First-principles data

Formula & Space group & Case & Theory & Remark & Result \\
\hline
hexagonal TiSi2 & P6_222, #180 & stacking fault on the (0001) plane, 1/6[2-1-10] translation across the fault plane & RPBE on r2SCAN geometries & the same calculation in r2SCAN missed its lab check & fault energy per unit area 508 mJ/m² \\
zinc-blende BP & F-43m, #216 & H at an interstitial site (H_{i}), net charge -1 e & PBEsol (partly with r2SCAN force constants) + T-matrix & not checked against measurements; from a small supercell, whose images affect the defect strongly & resonance frequency for phonon scattering 6.3 THz \\
process that consumes Mo(CO)6(g) and 2 O3(g) and evolves 6 CO2(g) per atom of solid molybdenum deposited & - & - & optB88-vdW//rev-vdW-DF2 & this method missed its lab check, putting depositions too far uphill & electronic energy of reaction -16.53 eV; reaction Gibbs energy at 200 °C with all gaseous species at partial pressures of 1 bar -17.91 eV; reaction Gibbs energy at 300 °C with all gaseous species at partial pressures of 1 bar -18.23 eV; reaction Gibbs energy at 400 °C with all gaseous species at partial pressures of 1 bar -18.53 eV \\
a-Si3N4 slab terminated by NH2 (4.3 nm⁻²) and NH (4.3 nm⁻²) & - & tetrakis(ethylmethylamido)hafnium adsorbed, slab cell with a surface area of 2.33 nm² & transition-state theory on ωB97M-V//r2SCAN+rVV10 & not checked against measurements; one patch of a glass that a learned potential made; the slab has a lower form & Arrhenius E_a for molecular desorption at 250 °C 1.27 eV; 150 °C rate constant for desorption as the intact molecule, as log10(k/s⁻¹) 6.2; 250 °C rate constant for desorption as the intact molecule, as log10(k/s⁻¹) 9.1; 350 °C rate constant for desorption as the intact molecule, as log10(k/s⁻¹) 11.1; 450 °C rate constant for desorption as the intact molecule, as log10(k/s⁻¹) 12.4 \\
gas-phase dissociative electron attachment e⁻ + nBuOH → CH3CH2CH2CH2O⁻ + H & - & parent molecule: 1-butanol & CCSD(T)//ωB97X-D3(BJ) & not checked against measurements & 0 K thermochemical threshold energy 2.67 eV \\
SiN adsorbed on Al/Rh-terminated RhAl(110) & - & - & optB88-vdW//rev-vdW-DF2 & the same calculation in rev-vdW-DF2 missed its lab check & formation energy w.r.t. NH3(g) + SiH4(g) + H2(g) -0.12 eV \\
a-In–Ga–Zn–O with cation ratio In:Ga:Zn = 2:1:3 & - & In atom (bonded to 6 O at 2.05 to 2.38 Å), melt-quench model no. 1, without defects & LAK on r2SCAN geometries & such values missed their lab check, which had only other elements; a learned potential made the glass; the sign means little, as η is near 1 & ¹¹⁵In NMR quadrupolar coupling parameter C_Q -304 MHz \\
a-InGaZnO4 cooled at a rate of 270 × 10¹² K/s & - & O atom (neighbours Ga at 1.86 Å (which has 4 O), Ga at 1.93 Å (3 O), Zn at 2.06 Å (5 O), In at 2.51 Å (5 O); 2.58 Å from the defect) at an O vacancy holding one H (charge +1; as H on metal; the missing O was bonded to 2 In, 1 Ga and 1 Zn; nearest metals Ga at 1.8 Å, Zn at 2.2 Å, In at 2.6 Å, In at 2.8 Å and Ga at 3.3 Å) & r2SCAN meta-GGA & such values missed their lab check; a learned potential made the glass & NQCC C_Q for ¹⁷O 2.84 MHz; η_Q 0.53 \\
(21-30) 180° domain wall in wurtzite InN & - & IDB* structure, kink-kink separation 2.5 cells, kink-mediated wall motion using the existing kinks, ε_biax = +4% (⊥ polar axis) & HSE06 on r2SCAN+rVV10 geometries & not checked against measurements & domain wall formation energy (DWE) 178.5 mJ/m²; domain-wall sideways-motion barrier per unit area (entire wall advancing one step) 86.3 mJ/m² \\
amorphous HfO2 with 6.7 OH per nm² & - & inhibitor layer of pyridine (bound by pyridine → pyridine*), 1.19 nm² cell & rev-vdW-DF2//r2SCAN+rVV10 & r2SCAN+rVV10 missed its lab check on layers' densities and losses; one more molecule would fit; one patch of a glass that a learned potential made; this layer may not form & θ_sat, until sites run out or further molecules gain over 0.5 eV less than the first 1.7 molecules per nm² \\
amorphous ternary oxide containing indium and gallium in a mole ratio of 1 to 2 & - & O atom (bonded to 2 In and 1 Ga at 1.82 to 2.15 Å) (the higher in coupling of 2 such), melt-quench model no. 2, without defects & r2SCAN with semicore states & such values missed their lab check; a learned potential made the glass & NQCC C_Q for ¹⁷O 4.83 MHz \\
MgSiO3 in non-crystalline form & - & reaction Si-O + NH3 → Si-NH2 + H-O of one molecule with one Si-O bond, at one 1.56 Å bond picked for a low transition state and for a low product, with the attacked Si bonded to 4 O, and the leaving O to 1 Si and 1 Mg at an angle of 135° to the bond & PBE0-D3(BJ) on r2SCAN+rVV10 geometries & a learned potential made the glass; the attacked bond doesn't fully break & calculated band gap E_g of the simulation cell (Γ point, product) 6.17 eV \\
a shorted capacitor of polar (Pca21) Hf0.5Zr0.5O2 (001) between Ni(001) electrodes & - & 8 cation planes thick, ordered alloy, fcc Ni strained to fit the film, abrupt single-domain model, polarization counted from cubic fluorite, at the interface that the polarization points away from & r2SCAN+rVV10 & not checked against measurements & N_contacts/A for O(film)–Ni(electrode) 15.1 per nm²; d_min(O_film–Ni_electrode) 1.87 Å; average O–Ni contact length (O in the film, Ni in the electrode) 1.96 Å; N_contacts/A for Hf(film)–Ni(electrode) 9.5 per nm²; d_min(Hf_film–Ni_electrode) 2.75 Å; average Hf–Ni contact length (Hf in the film, Ni in the electrode) 3.15 Å \\
iPr-amd adsorbed on Al/Co-terminated CoAl(110) & - & iPr-amd: N,N'-diisopropylacetamidinate & rev-vdW-DF2 & - & shortest interfacial C–Co bond, adsorbate C to surface Co 2.02 Å; shortest interfacial N–Co bond, adsorbate N to surface Co 1.98 Å; shortest interfacial N–Al bond, adsorbate N to surface Al 1.93 Å; longest C-C bond length in the adsorbate 1.53 Å; longest carbon-nitrogen bond length in the adsorbate 1.51 Å \\
alpha-Al2O3 & R-3c & Mg on Al's site next to a vacancy of Al, charge -1, spin 1/2, about C1 symmetry, nucleus: Al with 6 O at 1.82 to 2.03 Å, 1.86 Å from the atom with the most spin & HSE06 hybrid DFT & the ground state is unsure; the isotropic part lacks core polarization & aluminum-27 A-tensor principal value closest to zero -16.2 MHz; intermediate-magnitude principal component of A(²⁷Al) -20.0 MHz; largest-magnitude principal component of A(²⁷Al) -20.2 MHz \\
zinc-blende GaAs & F-43m, #216 & Cr incorporated on the Ga sublattice (Cr_{Ga}), defect conc. 1E20/cm3, q = -1, 4 unpaired e⁻, excl. free-carrier scattering & HSE06 (partly with r2SCAN force constants) + T-matrix and Boltzmann transport & the same calculation in r2SCAN missed its lab check on dopants that give free carriers; leaves out scattering by the defect's spin or reorientation; rough, as its electronic state depends on the k-points & lattice thermal conductivity κ_L at room temperature in the mass-only approximation for defect scattering 44.7 W/mK \\
gas-phase reaction NbBr4 → NbBr3 + Br & - & - & a collision-limit estimate on CCSD(T)//PBE0-D3(BJ) with Lindemann falloff & not checked against measurements & common logarithm of an upper bound to k in s⁻¹ at 300 °C, N2 bath gas at 100 Pa -14.2 \\
gas-phase dissociative ionization e⁻ + Co(CO)(NO)(CNMe) → Co(CO)(NO)⁺ + CNMe + 2 e⁻ & - & CNMe: methyl isocyanide & r2SCAN-D4//ωB97X-D3(BJ) & not checked against measurements & 0 K thermochemical threshold energy 9.79 eV \\
amorphous SiO2 with 4.1 OH per 100 Å² of surface & - & reaction O-H* + HfCl4 → O-HfCl3* + HCl at a full inhibitor layer of 2,2,6,6-tetramethyl-3,5-heptanedione (enol) (bound by Hthd + OH* → C11H19O2* + H2O; 1.4 per nm²), less one molecule per cell,, slab cell with a surface area of 1.45 nm² & rev-vdW-DF2//r2SCAN+rVV10 & not checked against measurements; one patch of a glass that a learned potential made; the slab has a lower form & ΔE_TS (vs. separated reactants) -0.78 eV; activation barrier relative to the adsorbed state 0.42 eV; inhibitor-induced shift in transition-state energy (inhibited minus uninhibited surface, each at its best site) -0.31 eV; E(adsorbed products) − E(separated reactants) -0.87 eV; ΔE, separated reactants → separated products -0.53 eV \\
P-for-Si substitution at the Σ11 (113)[1-10] symmetric tilt grain boundary in cubic fluorite-type CoSi2 & - & on the Si site under the strongest compression, 1 solute/0.94 nm² & r2SCAN meta-GGA & not checked against measurements & solute segregation energy, referenced to a substitutional site in bulk CoSi2 (negative values favour segregation) 0.03 eV \\
an isolated pair of neutral Si and Ge atoms & - & lowest electronic state found, the interaction energy over the bare nuclei's repulsion & scalar-relativistic r2SCAN & not checked against measurements & screening function at r = 1.1 Å 0.00742; screening function at r = 1.2 Å 0.00527; screening function at r = 1.3 Å 0.00363; screening function at r = 1.4 Å 0.00236; screening function at r = 1.5 Å 0.00139; screening function at r = 1.6 Å 0.000659 \\
gaseous FeCl(CO)4 & - & name: tetracarbonylchloroiron & ωB97M-V//ωB97X-D3(BJ) & not checked against measurements & vertical IP 8.19 eV \\
wurtzite GaN co-doped with Mg (25% of cation sites) and Ge (25% of cation sites) & - & single-domain, fully relaxed Ga24Mg12Ge12N48 supercell, one special quasi-random structure & r2SCAN meta-GGA & the same calculation in r2SCAN+rVV10 missed its lab check & piezoelectric charge constant d33 3.7 pm/V; piezoelectric charge constant d31 -1.7 pm/V; piezoelectric charge constant d15 -3.0 pm/V; effective thin-film piezoelectric constant d33,f, clamped in plane, along c 2.71 pm/V \\
η2-CuAl & C2/m & (001) top surface, current in that plane and perpendicular to [010], single crystal with fully diffuse surfaces & r2SCAN + a Boltzmann size-effect model & not checked against measurements; its bulk resistivity comes from a calculation that missed its lab check & ρ(295 K) of a square wire, w = h = 5 nm 39.3 micro-ohm cm; ρ(295 K) of a square wire, w = h = 10 nm 22.3 micro-ohm cm; ρ(295 K) of a square wire, w = h = 20 nm 13.7 micro-ohm cm \\
reaction Ru(acac)2(CO)2* → Ru(CH3C(O)CHC(CH2)O)(acac)(CO)2* + H* on Ru(10-15) & - & acac: acetylacetonate & r2SCAN+rVV10//rev-vdW-DF2 & the same calculation in rev-vdW-DF2 missed its lab check & E_TS − E_IS, with the adsorbed reactant as initial state 0.26 eV; E_a,app (from the gas-phase reactant) -3.93 eV \\
PSG with a 1:8 P:Si atomic ratio (modeled as Si32P4O74) & - & one NO molecule & rev-vdW-DF2 on r2SCAN+rVV10 geometries & not checked against measurements; the glass is a bond-switching model; the search can miss sites where the gas takes an electron or reacts & E(host + gas) − E(host) − E(free gas) at the most stable site (median of 5 cells) -0.26 eV \\
W(110) (clean surface) & - & reaction [C5H7O2]* + Mo(CO)6 → [C5H7O2]Mo(CO)5* + CO at a full inhibitor layer of acetylacetone (enol) (bound by Hacac → C5H7O2* + ½ H2; 2.7 per nm²), slab cell with a surface area of 1.48 nm² & r2SCAN+rVV10 & - & transition-state Bader charge of the reacting O atom -1.21 e; transition-state Bader charge of the reacting Mo atom 1.48 e; transition-state Bader charge of the reacting C atom 1.14 e \\
the aqueous cleavage of the Ge-Ge bond of Ge(GeH3)(OH)2-GeH3 (a cluster model of germanium) by H3PO4 & - & 3 further explicit waters, etchant at 1 mol/L, associative path & ωB97M-V/C-PCM//B3LYP-D4 & this method missed its lab check; the change with temperature is unreliable; ωB97M-V's barriers for Ge and SiGe are far above those from measured etch rates & per-bond log10 TST rate (rate in s⁻¹) for 1 M etchant at T = 80 °C -10.4; per-bond log10 TST rate (rate in s⁻¹) for 1 M etchant at T = 160 °C -8.3 \\
gas-phase dissociative ionization e⁻ + Nb(NtBu)Cl2 → Nb(NtBu)Cl⁺ + Cl + 2 e⁻ & - & - & r2SCAN-D4//ωB97X-D3(BJ) & not checked against measurements & 0 K thermochemical threshold energy 11.76 eV \\
bare NiAl(110) surface & - & surface Al atom (bonded to 6 Ni and 4 Al, and to O of the adsorbate; 0.1 Å above the adsorbate-free surface's top heavy atom) beside intact adsorbed H2O2, adsorption density 1.08 nm⁻² & r2SCAN ΔSCF on r2SCAN+rVV10 geometries & its lab check passed, but had no case like this; at best metastable, as a reacted form is lower & Al 2p3/2 CLS relative to the substrate component 0.33 eV; initial-state part of BE(Al 2p3/2) − BE(substrate Al 2p3/2) 0.44 eV; Al 2p3/2 final-state shift vs. the substrate line -0.11 eV \\
the gas-phase reaction Ta(tBu)Cl4 → TaHCl4 + Me2C=CH2 & - & - & ωB97M-V//PBE0-D3(BJ) & not checked against measurements & enthalpy of reaction at 298 K 86.0 kJ mol⁻¹; free energy change ΔG for the reaction at 298 K, 1 bar 35 kJ mol⁻¹; free energy change ΔG for the reaction at 500 K, 1 bar 0.0 kJ mol⁻¹; free energy change ΔG for the reaction at 700 K, 1 bar -35 kJ mol⁻¹ \\
amorphous Al2O3 film on amorphous In3GaZn2O8 & - & O atom (bonded to 2 Al at 1.87 to 1.94 Å, 1 Zn at 2.04 Å and 1 In at 2.35 Å; 0.2 Å into the amorphous In3GaZn2O8 from the interface) in a stack & HSE06 ΔSCF & atoms' shifts narrowly missed their lab check; one small model of the interface & O 1s core-electron binding energy shift (ΔCEBE), with the a-In3GaZn2O8 interior average set to zero 0.92 eV \\